DFT results

We ran MS1 on the BeCd$_2$MgTe$_4$ (010) surface (Cm) (11.0 Å thin film) (remark: doubtful: it includes the strain energy of another functional's geometry) and found that its surface energy is 0.2 J/m².